| Formula | Symmetry | Method | Result |
|---|---|---|---|
| Sr3SnSe4 | Pmm2 | r²SCAN+rVV10 and r²SCAN | elastic stiffness C44 16.5 GPa; elastic stiffness C55 43.4 GPa; elastic stiffness C66 17.9 GPa |
| half-Heusler FeZrTe | - | DFT-r2SCAN | elastic stiffness C11 301 GPa; elastic stiffness C12 71.1 GPa; elastic stiffness C44 65.0 GPa |
| Be1 Hg1 Te2 | Cm, #8 | r²SCAN+rVV10 and r²SCAN | elastic stiffness C44 28.5 GPa; elastic stiffness C55 24.3 GPa; elastic stiffness C66 17.8 GPa; elastic stiffness C15 1.4 GPa; elastic stiffness C25 5.0 GPa; elastic stiffness C35 -8.3 GPa |
| CsIO3 | R3m | DFT-r2SCAN | elastic stiffness C11 46.2 GPa; elastic stiffness C12 15.0 GPa; elastic stiffness C13 12.3 GPa; elastic stiffness C33 37.3 GPa; elastic stiffness C44 14.0 GPa; elastic stiffness C14 -3.8 GPa |